When a rutile TiO2 supercell (8 formula units) containing 1 interstitial H plus 1 Bi substituting for Ti (most stable configuration found, fully relaxed cell, P1 symmetry, parent rutile axes a ≤ b, monodomain response at 0 K and fixed strain) is calculated with PBEsol (remark: the same calculation in r2SCAN+rVV10 missed its lab check; the cell is polar, so this may be a frozen ferroelectric's response; undoped rutile TiO2 comes out much too soft), the lowest principal static k-value is 26.6, the intermediate principal value of the static permittivity tensor is 66.6 and the largest eigenvalue of the static dielectric tensor is 77.8. When one Ni atom on free-standing monolayer 1H-MoSe2 with a vacancy of one Mo and three of its Se neighbours (cut from the upper face) (at the transition state for passing through) is calculated with r²SCAN+rVV10 (remark: the top is a crossing of two electronic states), the energy required to deform the sheet is 0.60 eV. When an O atom (bonded to 4 Zn; 3.38 Å from the defect) at interstitial H (charge -1; as a hydroxyl; nearest metals Zn at 2.4 Å, Ga at 2.5 Å, Zn at 2.6 Å, In at 2.8 Å and In at 3.0 Å) in In-Ga-Zn oxide (amorphous, 5:1:6 metal atomic ratio) is calculated with r²SCAN (remark: not checked against measurements; a learned potential made the glass; it may ionize in a larger cell; metals trap two of the electrons, and in HSE06 such forms are almost never as stable as charge +1; without the cell's charged background, about 0.2 eV higher per unit of positive charge; with the core hole its sign may differ), the initial-state O 1s core-level shift (CLS) from the mean O binding energy in the defect-free film is -0.16 eV and the initial-state O 1s core-level shift (CLS) from the same atom's binding energy in the pristine structure is 0.00 eV. We ran r²SCAN ΔSCF on r²SCAN+rVV10 geometries on a surface Hf atom (bonded to 6 O, and to O of the adsorbate; 1.1 Å below the adsorbate-free surface's top heavy atom) beside intact adsorbed MeOH on bare (001) surface of monoclinic HfO2 (coverage 0.95 × 10¹⁴ cm⁻²) (remark: its lab check passed, but had no case like this; the surface is metastable, as it has a lower form; at best metastable, as a reacted form is lower; less sure for a transition metal in a compound) and found that its Hf 4f7/2 BE shift from the substrate signal is 0.12 eV, its initial-state term of ΔEB(Hf 4f7/2) relative to the substrate line is -0.02 eV and its Hf 4f7/2 final-state shift vs. the substrate line is 0.14 eV. We ran LAK on r²SCAN geometries on an O atom (bonded to 1 Ga and 3 Zn; 2.68 Å from the defect) at an O vacancy (charge +2; the missing O was bonded to 2 In and 2 Zn; nearest metals Zn at 2.0 Å, In at 2.2 Å, In at 2.5 Å, Zn at 2.6 Å and Ga at 3.1 Å) in amorphous InGaZnO4 (remark: such values missed their lab check; a learned potential made the glass; includes a lasting rearrangement of the glass) and found that its ¹⁷O quadrupole coupling C_Q (eQV_zz/h) is -4.39 MHz. We ran DD-RSH-CAM on Ni on Ga's site in alpha-Ga2O3 (space group R-3c) (remark: less sure for a partly filled d or f shell; the host's gap may be too wide; this method missed its lab check) and found that its (0/-1) charge transition level above the VBM is 2.26 eV and its (0/-1) charge transition level below the CBM is 3.64 eV. When the reaction O-H* + MoOCl4 → O-MoOCl3* + HCl on amorphous SiO2 with 4.1 OH per 100 Å² of surface (1.45 nm² supercell) is calculated with HSE06-D3(BJ)//r²SCAN+rVV10 (remark: not checked against measurements; one patch of a glass that a learned potential made; the slab has a lower form), the E(adsorbed products) − E(separated reactants) is -0.46 eV, the ΔE_rxn (separated reactants → separated products) is -0.04 eV, the reaction energy from the separated reactants to the separated products, with the surface annealed is -0.54 eV and the reaction energy for desorption of the gaseous product is 0.42 eV. We ran vdW-DF2 on Mo(C6H6)2 on Mo(110) with one threefold-hollow O per two surface Mo atoms in a (2×1) arrangement (molecular adsorption, coverage 0.89 nm⁻²) (remark: not checked against measurements; at best metastable, as a reacted form is lower in r2SCAN+rVV10) and found that its ΔE_ads (negative means binding) is -1.14 eV. When an O atom (bonded to 2 In and 2 Zn; 3.92 Å from the defect) at interstitial H (charge +1; as a hydroxyl; nearest metals Zn at 2.4 Å, In at 2.6 Å, Ga at 2.7 Å, In at 3.1 Å and In at 3.1 Å) in In-Ga-Zn oxide (amorphous, 3:1:1 metal atomic ratio) is calculated with LAK on r²SCAN geometries (remark: such values missed their lab check; a learned potential made the glass), the ¹⁷O quadrupole coupling C_Q (eQV_zz/h) is 2.08 MHz. We ran r²SCAN+rVV10 on an N atom (bonded to 3 C and Al) of intact adsorbed AlH3(NMe3) on O-precovered Ru(0001) (0.25 ML, hcp sites, 2×2) (coverage 0.99 × 10¹⁴ cm⁻²) (remark: at best metastable, as a reacted form is lower) and found that its bonded N–C distance is 1.47 Å, its bonded N–Al distance is 2.14 Å and its z coordinate relative to the highest non-hydrogen atom of the slab without adsorbate is 2.9 Å. We ran optB88-vdW//rev-vdW-DF2 on CHCH(O)CHC* → CCHCH(C)O* + H* on Ir(111) (remark: not checked against measurements) and found that its reaction energy E_rxn, non-interacting separate adsorbates is 0.09 eV. When the gas-phase dissociative ionization e⁻ + Cr(acac)2 → Cr(acac) + acac⁺ (rearranged) + 2 e⁻ (acac: acetylacetonato) is calculated with PBE0-D3(BJ)//ωB97X-D3(BJ) (remark: not checked against measurements), the thermodynamic threshold energy at 0 K is 13.69 eV. We ran transition-state theory with Eckart tunneling on PW6B95-D3(BJ)//ωB97X-D3(BJ) on the gas-phase protolysis Ir(acac)(CO)2 + HI → IrI(CO)2 + Hacac (Hacac: acetylacetone (enol), acac: acetylacetonate) (remark: the same calculation in ωB97M-V missed its lab check on rates) and found that its log10 k at 100 °C (high-pressure limit, k in cm³ molecule⁻¹ s⁻¹) is -21.9, its log10 k at 200 °C (high-pressure limit, k in cm³ molecule⁻¹ s⁻¹) is -20.1, its log10 k at 300 °C (high-pressure limit, k in cm³ molecule⁻¹ s⁻¹) is -19.0 and its log10 k at 400 °C (high-pressure limit, k in cm³ molecule⁻¹ s⁻¹) is -18.1. When the gas-phase dissociative ionization e⁻ + Mg(iPr-amd)2 → Mg(iPr-amd) + iPr-amd⁺ (rearranged) + 2 e⁻ (iPr-amd: N,N'-diisopropylacetamidinato) is calculated with PBE0-D3(BJ)//ωB97X-D3(BJ) (remark: not checked against measurements), the thermodynamic threshold energy at 0 K is 10.00 eV. We ran PBE0-D3(BJ)//ωB97X-D3(BJ) on the gas-phase EI fragmentation TiOI + e⁻ → [TiI]⁺ + O + 2e⁻ (remark: not checked against measurements) and found that its thermodynamic threshold energy at 0 K is 13.68 eV. When diffusion of the W self-interstitial along the (211) twin boundary in C11b WSi2 is calculated with RPBE (remark: not checked against measurements; the defect's lowest form includes an antisite, and might come apart; a path might leave an antisite behind; may depend on the cell's width), the migration energy barrier in the [1-20] direction is 2.49 eV, the migration energy barrier in the [21-5] direction is 2.49 eV, the excess migration barrier over bulk for the easiest direction is 0.95 eV and the migration barrier in the easiest direction minus the bulk's, plus the segregation energy is -4.58 eV.